DFT results

Compound	System	Functional	Minimum adsorbate–surface C–Rh distance [Å]	Minimum adsorbate–surface I–Rh distance [Å]	Longest C-H bond length in the adsorbate [Å]	C–C bond length in the adsorbate [Å]	Adsorbate C–I bond length [Å]
CH3CHI adsorbed on Rh(111) precovered with 2.5 Me-amd per nm²	1.57 nm² cell, Me-amd: N,N'-dimethylacetamidinate	rev-vdW-DF2	2.02	2.65	1.11	1.51	2.25